Calculated properties

## hcp Hf (10-16)[1-210] symmetric tilt boundary
r2SCAN meta-GGA results
shortest Hf-Hf distance: 2.90 Å